DFT results

Crystal & Symmetry & System & Functional & Remark & Result \\
\hline
SiH$_2$I$_2$ adsorbed on the clean La$_2$O$_3$(0001) surface of the hexagonal phase & - & undissociated, 0.83 molecules/nm² & r²SCAN+rVV10 & at best metastable, as a reacted form is lower in r2SCAN+rVV10 & Bader net charge on the adsorbed molecule or its fragments 0.05 e; vacuum-level change caused by the adsorbate 1.73 eV \\
β-gallium oxide & C2/m, no. 12 & germanium substituting for gallium adjacent to iron substituting for gallium, net charge +1, electron spin 5/2, host Ga sites with 4 bonds to O averaging 1.84 Å and 6 averaging 2.00 Å, symmetry close to C1 & DD-PBE0 on HSE06 geometries & - & total net spin on iron atoms 4.32 electrons; total net spin on gallium atoms 0.03 electrons; total net spin on germanium atoms 0.00 electrons; total net spin on oxygen atoms 0.65 electrons \\
reaction HI* → H* + I* on Rh(111) precovered with 1.9 (Cp) per nm² & - & lateral cell area: 1.57 nm² & r²SCAN+rVV10//rev-vdW-DF2 & the same calculation in rev-vdW-DF2 missed its lab check on clean surfaces' barriers; the saddle is mainly another motion than the bond's breaking; the slab's lower magnetic state isn't used & transition-state energy relative to the adsorbed reactant 0.03 eV; reverse activation energy relative to the separately adsorbed products 2.36 eV \\
reactant complex of the gas-phase protolysis Pt(CH3)(cod)Cl + HCl → Pt(cod)Cl2 + CH4 & - & singlet; cod: 1,5-cyclooctadiene & r²SCAN-D4//ωB97X-D3(BJ) & not checked against measurements & 298 K enthalpy referenced to the isolated reactants -31.6 kJ/mol \\
ferroelectric Pca2_1 Hf$_{0.5}$Zr$_{0.5}$O$_2$(001) film sandwiched between O-terminated IrO$_2$(100) electrodes under short-circuit conditions & - & 8 cation planes thick, ordered alloy, rutile IrO2 strained to fit the film, abrupt single-domain model, polarization counted from cubic fluorite, with 1 O added for each outermost cation at its top interface, at the bottom electrode & r²SCAN+rVV10 & this method missed its lab check; carriers spilled into the film in r2SCAN+rVV10, so barriers and fields reflect a pinned band edge, not the interface; includes any change in the interface's bonding & n-type Schottky barrier for P away from the electrode relative to P toward it 1.90 eV; effective screening length 0.180 angstrom \\
single W adatom on the Al_0.75Pd_0.25 top layer of Al(111) & - & - & r²SCAN+rVV10 & functionals disagree on its spin; the added element's arrangement is assumed & minimum adatom–Al distance at the TS of the lowest-barrier hop 2.47 angstrom; elevation above the unadsorbed surface's outermost atom at the activated state of the easiest hop 1.76 angstrom; magnitude of the adatom's Hirshfeld spin moment at the transition state of the lowest-barrier hop 2.60 Bohr magnetons \\
CH$_3$CH$_2$OH* dissociation to CH$_2$CH$_2$OH* and H* on the Mo(110) surface at a Cp precoverage of 2.3 nm⁻² & - & lateral cell area: 1.75 nm² & r²SCAN+rVV10//rev-vdW-DF2 & the same calculation in rev-vdW-DF2 missed its lab check on clean surfaces' barriers & transition-state energy relative to the adsorbed reactant 0.86 eV; reverse activation energy relative to the separately adsorbed products 1.36 eV \\
amorphous InGaZnO$_4$ with a surface OH density of 6.9 nm⁻² & - & band of the O-C stretch of CH2 bonded to C and O (mixed with the C-C stretch of CH3 bonded to C; 2 modes per cell) at the reacting site after the step O-H* + Si(OEt)4 → O-Si(OEt)3* + EtOH, A$_{cell}$ = 1.2 nm² & PBEsol & not checked against measurements; one small patch, and a learned potential made the glass; the product may have lower forms & absolute IR intensity A per cell (E-field perpendicular to the surface) 53 km/mol \\